Simulation summary

When Na2Ca(CO3)2 in No. 148 is calculated with HSE06, the theoretical direct gap E_g^dir is 6.92 eV and the theoretical band gap in the presence of spin-orbit coupling is 6.63 eV.
We ran r2SCAN on Ag2SiSe3 in No. 14 and found that its electron DOS mass m_de is 0.18 m_e, its conduction band effective density of states N_c at 300 K is 1.9e+18 cm⁻³, its energy separation between the two lowest conduction bands is 1.25 eV, its valence-band hole effective mass is 1.3 m_e, its hole DOS mass m_dh is 2.3 m_e and its hole effective density of states (Nv) at 300 K is 8.7e+19 cm⁻³.